- amorphous oxide with a metal composition of In:Ga:Zn = 2:1:3, O atom (neighbours Ga at 1.89 Å (which has 4 O), In at 2.16 Å (4 O), In at 2.19 Å (5 O), In at 2.44 Å (5 O); 2.53 Å from the defect) at an O vacancy holding one H (charge +1; as H on metal; the missing O was bonded to 3 In; nearest metals In at 2.1 Å, In at 2.2 Å, In at 2.6 Å, Ga at 2.7 Å and Ga at 3.2 Å): HSE06 ΔSCF on r²SCAN geometries (remark: not checked against measurements; a learned potential made the glass; without the cell's charged background, about 0.2 eV higher per unit of positive charge) O 1s core-level binding energy shift relative to the O average in the defect-free film 0.24 eV
- BMe3 adsorbed on bare monoclinic ZrO2(-111), coverage 0.75 per nm², intact: HSE06-D3//r²SCAN+rVV10 (remark: not checked against measurements) adsorption energy (negative if bound) -1.58 eV
- wurtzite gallium nitride (P6<sub>3</sub>mc), Li<sub>Ga</sub>–H<sub>i</sub>, charge +1, spin 1, about Cs symmetry, nucleus: N with 4 Ga at 1.94 to 1.96 Å, 3.0 Å from the atom with the most spin, mean of 2 alike: DD-PBE0 on HSE06 geometries ¹⁴N Fermi contact hyperfine constant 1.48 MHz, axial part b of the ¹⁴N hyperfine interaction (A∥ = a<sub>iso</sub> + 2b) 1.82 MHz, ¹⁴N nuclear quadrupole coupling constant 0.43 MHz, Voronoi atomic spin population ρ 0.065 electrons
- V_O+NH near the interface of amorphous SiO<sub>2</sub> on amorphous InGaZnO<sub>4</sub>, 3.3 Å into the amorphous InGaZnO4 from interface 1: TASK (remark: one site in one model; the glass itself may hold the carrier; the passivant doesn't stay bonded at the defect; includes a wider rearrangement of the stack; an unsure charge correction; its depth differs with its charge; the same calculation in HSE06 missed its lab check) (+6/+4) charge transition level above the VBM of amorphous InGaZnO<sub>4</sub> 0.09 eV, (+4/+2) charge transition level above the VBM of amorphous InGaZnO<sub>4</sub> 0.80 eV
- the reaction CHCCCHCO* → CHCCCHC* + O* on Ir(100): harmonic transition-state theory on rev-vdW-DF2 (remark: this method missed its lab check on barriers) log10(k<sub>f</sub>/s⁻¹) at 200 °C 2.4, log10(k<sub>f</sub>/s⁻¹) at 300 °C 4.1, log10(k<sub>f</sub>/s⁻¹) at 400 °C 5.3, log10(k<sub>rev</sub>/s⁻¹) at 300 °C, per site at unit coverages 7.3
- bare monoclinic HfO2(001), C atom (bonded to 3 H and C; one of 2 alike) of intact adsorbed acetylacetone (enol), coverage 0.95 per nm²: HSE06 ΔSCF on r²SCAN+rVV10 geometries (remark: not checked against measurements; the surface is metastable, as it has a lower form; at best metastable, as a reacted form is lower; a bond of the surface opens) C 1s chemical shift relative to C bonded to 3 H and C in gas-phase Hacac, mean of 2 such atoms -0.99 eV
- hexagonal lanthana (P-3m1), Hf<sub>La</sub>–O<sub>i</sub>, in its lowest form at each charge: DFT-HSE06 (remark: not checked against measurements) lowest eigenvalue of the elastic dipole tensor in charge state +1, with the Fermi level at the VBM (positive for lattice expansion) -3.6 eV, elastic dipole P<sub>mid</sub> (intermediate eigenvalue, positive for outward expansion of the crystal), charge +1, E<sub>F</sub> = VBM -1.2 eV, P<sub>1</sub> in the +1 charge state for E<sub>F</sub> = E<sub>v</sub> (elastic dipole principal values ordered P<sub>1</sub> ≥ P<sub>2</sub> ≥ P<sub>3</sub>, positive for dilatation of the crystal) 8.7 eV
- amorphous phase of HfSiO<sub>4</sub>, reaction Si-O + HCl → Si-Cl + H-O of one molecule with one Si-O bond, at one 1.62 Å bond picked as typical, with the attacked Si bonded to 4 O, and the leaving O to 2 Si at an angle of 138° to the bond: r²SCAN on r²SCAN+rVV10 geometries (remark: barely checked against measurements; a learned potential made the glass; other bonds change too; probably about 0.2 eV too low, to judge by coupled cluster on molecules; the search is unsure in glasses with a metal; the attacked bond doesn't fully break) relative TS energy ΔE<sub>TS</sub> (w.r.t. the gas-phase reactant and guest-free glass) 2.11 eV
- the aqueous cleavage of the Si-O bond of Si(OSiH3)3-OH (a cluster model of SiO2) by NH2O⁻, 3 further explicit waters, etchant at 1 mol/L, associative path: ωB97M-V/SMD//B3LYP-D4 (remark: this method missed its lab check; the change with temperature is unreliable) activation free energy at 80 °C (largest rise from the reactants or any earlier minimum) 85.3 kJ mol⁻¹, log10(k<sub>Eyring</sub>/s⁻¹) per bond at 80 °C with 1 mol/L etchant 0.2
- Re (rhenium) (P6<sub>3</sub>/mmc), substitutional Mn solute on the Re site at the (0001) deformation fault (I2): DFT-r2SCAN magnetic moment of Mn at the site nearest the fault plane 2.85 Bohr magnetons, μ(Mn) far from the fault 2.91 Bohr magnetons
- SiO<sub>2</sub>/Si<sub>3</sub>N<sub>4</sub> stack, N atom (bonded to 1 H at 1.03 Å and 3 Si at 1.81 to 2.06 Å; 4.8 Å from the defect's centre; 3.2 Å into the amorphous Si3N4 from the other interface) at an N vacancy (charge +1; 5.8 Å into the amorphous Si3N4 from the interface) in a stack: HSE06 ΔSCF (remark: atoms' shifts narrowly missed their lab check; one small model of the interface; atoms move off their sites; a lower structure may be missing) N 1s binding energy shift relative to the average inside the defect-free amorphous Si<sub>3</sub>N<sub>4</sub> 2.54 eV
- aqueous cleavage of the Si-N bond of the silicon oxynitride cluster model Si(OSiH<sub>3</sub>)(NH<sub>2</sub>)<sub>2</sub>-NHSiH<sub>3</sub> by HF<sub>2</sub>⁻ with NH<sub>4</sub>⁺, 3 further explicit waters, etchant at 1 mol/L, its parts already together, associative path: B3LYP-D4/C-PCM (remark: this method missed its lab check; probably overstates the barrier, as another protonated group would leave first; another path, with a much lower barrier, may be taken instead; ωB97M-V's Si-N barriers are far below those from measured etch rates) free energy difference at 25 °C between the two points that fix the ωB97M-V barrier (upper minus lower) 55.2 kJ mol⁻¹